{"compound": "diamond cubic Si", "space_group": "Fd-3m", "system": "Ga on Si's site next to interstitial Ni, net spin 1 μB at charge 0 and 0 μB at charge -1", "method": "HISS", "remark": "such values missed their lab check", "full width at half maximum of the emission band at 0 K for electron capture at charge 0 [eV]": 0.12, "free-to-bound emission linewidth at 0 K (hole capture in charge state -1) [eV]": 0.12}
{"compound": "3C-SiC", "system": "Cu_Si defect, spin-polarized, total moment 2 μB at charge state +1 and 3 μB at charge state 0", "method": "DD-r2SCAN", "remark": "the spin is unsure; such values missed their lab check", "full width at half maximum of the emission band at 0 K for electron capture at charge +1 [eV]": 0.31}
{"compound": "Ga1 N1", "system": "(F_N–Ge_Ga) defect complex, spin-polarized, total moment 1 μB at charge state +2 and 0 μB at charge state +1", "method": "DD-r2SCAN", "remark": "one charge is never the lowest (negative U); the pair isn't bound at some charges; such values missed their lab check", "full width at half maximum of the emission band at 0 K for electron capture at charge +2 [eV]": 0.46, "free-to-bound emission linewidth at 0 K (hole capture in charge state +1) [eV]": 0.46}
{"compound": "monoclinic HfO2", "space_group": "P21/c", "system": "Sc on Hf's site next to a vacancy of O, on the O site with 4 Hf neighbours at a mean 2.20 Å, net spin 1 μB at charge 0 and 0 μB at charge -1, in a metastable form at charge 0", "method": "HSE06", "remark": "such values missed their lab check", "full width at half maximum of the emission band at 0 K for electron capture at charge 0 [eV]": 0.48}
{"compound": "Al1 N1", "system": "(C_N–V_Al) defect complex, N↑ − N↓ equivalent to 0 μB at q = 0 and 1 μB at q = -1, higher-lying local minimum at q = -1", "method": "HISS", "remark": "it has rearranged away from the named sites; one charge is never the lowest (negative U); the same atoms are lower as another defect; such values missed their lab check", "full width at half maximum of the emission band at 0 K for electron capture at charge 0 [eV]": 0.65, "free-to-bound emission linewidth at 0 K (hole capture in charge state -1) [eV]": 0.68}